DFT results

According to DD-PBE0 on HSE06 geometries, Mg on Al's site next to Si on Al's site in alpha-Al2O3 (space group R-3c) (charge -1, spin 1/2, about C1 symmetry, nucleus: O with 3 Al at 1.79 to 1.92 Å, 2.35 Å from the atom with the most spin) (remark: this charge is never the stable one) has a Fermi contact hyperfine coupling a_iso of ¹⁷O of -110 MHz, an anisotropic part b of the ¹⁷O hyperfine interaction (A∥ = a_iso + 2b) of -13.5 MHz, a ¹⁷O nuclear quadrupole coupling e²Qq/h of 2.64 MHz and a local spin population from Voronoi analysis of 0.097 electrons.

At the r²SCAN on HSE06 geometries level, the fluorine-gallium pair (F_{O}–Ga_{Zr}) in monoclinic zirconium oxide (space group P21/c) (charge +1, spin 1/2, on the O site with 3 Zr at a mean 2.09 Å, about C1 symmetry, nucleus: O with 1 Ga at 1.90 Å and 2 Zr at 2.10 to 2.15 Å, 2.67 Å from the atom with the most spin) (remark: a lower, rearranged state exists; in a test radical the isotropic part was over 25% off the all-electron value) shows a Fermi contact hyperfine coupling a_iso of ¹⁷O of -8.82 MHz and an anisotropic part b of the ¹⁷O hyperfine interaction (A∥ = a_iso + 2b) of -9.58 MHz.

According to DFT-HSE06, the scandium-tungsten pair (Sc_{Hf}–W_{Hf}) in monoclinic hafnium dioxide (charge 0, spin 1/2, about C1 symmetry, nucleus: O with 1 W at 1.90 Å, 1 Hf at 2.10 Å and 1 Sc at 2.26 Å, 1.9 Å from the atom with the most spin) has a Fermi contact hyperfine coupling a_iso of ¹⁷O of 0.47 MHz, an anisotropic part b of the ¹⁷O hyperfine interaction (A∥ = a_iso + 2b) of -6.34 MHz, a ¹⁷O nuclear quadrupole coupling e²Qq/h of -2.75 MHz, an EFG asymmetry (V_xx − V_yy)/V_zz of 0.51, a local spin population from Voronoi analysis of 0.035 electrons and a PAW-sphere p spin population of the atom of 0.012 electrons.

At the PBEsol on HSE06 geometries level, the tantalum-vacancy pair (Ta_{Hf}–v_{O}) in HfZrO4 (hafnium zirconate) (space group Pc) (polar orthorhombic phase, Hf and Zr in alternate (001) planes, charge 0, spin 1/2, on the O site with 2 Hf and 2 Zr at a mean 2.19 Å, about C1 symmetry, nucleus: O with 2 Zr at 2.02 to 2.18 Å and 1 Hf at 2.08 Å, 3.5 Å from the atom with the most spin) shows a Fermi contact hyperfine coupling a_iso of ¹⁷O of -11.3 MHz, an anisotropic part b of the ¹⁷O hyperfine interaction (A∥ = a_iso + 2b) of -2.54 MHz, a ¹⁷O nuclear quadrupole coupling e²Qq/h of 1.43 MHz and a local spin population from Voronoi analysis of 0.036 electrons.

At the r²SCAN on HSE06 geometries level, the lithium-vacancy pair (Li_{Ga}–v_{O}) in β-gallia (charge -1, spin 1/2, on the O site with 3 Ga at a mean 1.91 Å and the Ga site with 6 O at a mean 2.00 Å, about C1 symmetry, nucleus: O with 3 Ga at 1.85 to 1.91 Å, 3.45 Å from the atom with the most spin) (remark: this charge is never the stable one; in a test radical the isotropic part was over 25% off the all-electron value) shows a Fermi contact hyperfine coupling a_iso of ¹⁷O of -14.4 MHz and an anisotropic part b of the ¹⁷O hyperfine interaction (A∥ = a_iso + 2b) of -2.45 MHz.

According to r²SCAN on HSE06 geometries, the gallium-antimony pair (Ga_{Sn}–Sb_{Sn}) in rutile tin(IV) oxide (space group P42/mnm) (charge +1, spin 1/2, about Cs symmetry, nucleus: O with 1 Ga at 1.99 Å and 2 Sn at 2.07 Å, 2.8 Å from the atom with the most spin, mean of 2 alike) (remark: in a test radical the isotropic part was over 25% off the all-electron value) has a Fermi contact hyperfine coupling a_iso of ¹⁷O of -5.88 MHz and an anisotropic part b of the ¹⁷O hyperfine interaction (A∥ = a_iso + 2b) of -8.33 MHz.

At the DD-PBE0 on HSE06 geometries level, a chromium atom occupying a titanium lattice site (Cr_{Ti}) in anatase (titanium(IV) oxide) (charge +1, spin 1/2, about Cs symmetry, nucleus: O with 1 Cr at 1.90 Å and 2 Ti at 1.96 to 1.98 Å, 1.9 Å from the atom with the most spin, mean of 2 alike) shows a Fermi contact hyperfine coupling a_iso of ¹⁷O of 2.46 MHz, an anisotropic part b of the ¹⁷O hyperfine interaction (A∥ = a_iso + 2b) of -5.54 MHz, a ¹⁷O nuclear quadrupole coupling e²Qq/h of -3.36 MHz and a local spin population from Voronoi analysis of 0.018 electrons.

According to DFT-HSE06, the germanium-nitrogen pair (Ge_{Y}–N_{O}) in bixbyite yttrium(III) oxide (charge -1, spin 1/2, on the Y site with 6 O at a mean 2.28 Å, about C1 symmetry, nucleus: O with 3 Y at 2.19 to 2.20 Å, 2.9 Å from the atom with the most spin) (remark: this charge is never the stable one) has a Fermi contact hyperfine coupling a_iso of ¹⁷O of -23.3 MHz, an anisotropic part b of the ¹⁷O hyperfine interaction (A∥ = a_iso + 2b) of -4.99 MHz, a ¹⁷O nuclear quadrupole coupling e²Qq/h of -0.58 MHz, an EFG asymmetry (V_xx − V_yy)/V_zz of 0.76, a local spin population from Voronoi analysis of 0.042 electrons and a l = 0 projected spin population in the atom's PAW sphere of 0.003 electrons.

According to DD-PBE0 on HSE06 geometries, P on Si's site next to Si on Hf's site in HfSiO4 (space group I41/amd) (charge 0, spin 1/2, about C1 symmetry, nucleus: O with 1 Si at 1.59 Å and 1 Hf at 2.09 Å, 2.69 Å from the atom with the most spin) has a Fermi contact hyperfine coupling a_iso of ¹⁷O of -55.5 MHz, an anisotropic part b of the ¹⁷O hyperfine interaction (A∥ = a_iso + 2b) of -5.01 MHz, a ¹⁷O nuclear quadrupole coupling e²Qq/h of -2.63 MHz and a local spin population from Voronoi analysis of 0.049 electrons.

According to PBEsol on HSE06 geometries, an osmium atom occupying a titanium lattice site (Os_{Ti}) in tetragonal strontium titanium oxide (space group I4/mcm) (charge -1, spin 1/2, about C4h symmetry, nucleus: O with 2 Ti at 1.94 to 1.98 Å and 2 Sr at 2.67 to 2.70 Å, 4.26 Å from the atom with the most spin, mean of 4 alike) (remark: some of the distortion may be the host's own) has a Fermi contact hyperfine coupling a_iso of ¹⁷O of -0.28 MHz, an anisotropic part b of the ¹⁷O hyperfine interaction (A∥ = a_iso + 2b) of -0.89 MHz, a ¹⁷O nuclear quadrupole coupling e²Qq/h of -0.52 MHz and a local spin population from Voronoi analysis of 0.006 electrons.

At the PBEsol on HSE06 geometries level, the tin-lithium pair (Sn_{Si}–Li_{i}) in alpha-quartz silicon(IV) oxide (space group P3221) (charge 0, spin 1/2, about C1 symmetry, nucleus: O with 1 Si at 1.59 Å and 1 Sn at 1.96 Å, 1.96 Å from the atom with the most spin) shows a Fermi contact hyperfine coupling a_iso of ¹⁷O of -71.9 MHz, an anisotropic part b of the ¹⁷O hyperfine interaction (A∥ = a_iso + 2b) of -17.0 MHz, a ¹⁷O nuclear quadrupole coupling e²Qq/h of -4.22 MHz and a local spin population from Voronoi analysis of 0.108 electrons.